First-principles data

β-Si3N4(0001) surface terminated with 6.0 F and 6.0 NH per nm², ligand transfer F* + HBr → Br* + HF, which hands Br to a top Si atom (originally bonded to 3 N and 1 F), lateral cell area of 1.50 nm² by ωB97M-V//r2SCAN+rVV10 (remark: not checked against measurements) => adsorption energy of the reactant in the initial state, negative when bound -0.26 eV, reaction energy ΔE = E(separated products) − E(separated reactants) 0.67 eV, reaction energy to the adsorbed products, referenced to the separated reactants, excluding desorption 0.47 eV, reaction energy of the product desorption step 0.21 eV
α-cristobalite SiO2(101) with 4.9 single silanols per nm², reaction O-TaCl4* + H2 → O-TaHCl3* + HCl (co-reactant's ligand exchange; following O-H* + TaCl5 → O-TaCl4* + HCl; the grafted Ta is bonded to one O and one OH of the surface), 1.63 nm² cell by rev-vdW-DF2//r2SCAN+rVV10 (remark: not checked against measurements) => pre-reaction adsorption energy (negative = energetically favorable) -0.10 eV, reaction energy after byproduct desorption, relative to the separated reactants 1.42 eV, reaction energy ΔE at the best site sampled, with reactants and products at infinite separation 1.27 eV, ΔE_rxn from separated reactants to products still adsorbed on the surface 1.17 eV, energy cost of releasing the product molecule from the surface into the gas phase 0.25 eV